First-principles data

When cubic BN (F-43m) with Ge on 1.56% of the N sites (1.3×10²¹ cm⁻³) (periodic array of neutral dopants, at the undoped r2SCAN lattice, site symmetry 3m, no spin-orbit coupling) is calculated with TASK on r2SCAN geometries (remark: not checked against measurements; another form is close in energy, and other methods may prefer it), the computed mean energy of the lowest minority-spin Ge p level in the gap (above the valence band edge) is 1.94 eV, the computed bottom of the lowest minority-spin Ge p level in the gap (above the valence band edge) is 1.75 eV, the computed top of the lowest minority-spin Ge p level in the gap (above the valence band edge) is 2.19 eV, the filling of the lowest minority-spin Ge p level in the gap is 100 % and the share on Ge of the lowest minority-spin Ge p level in the gap is 35 %.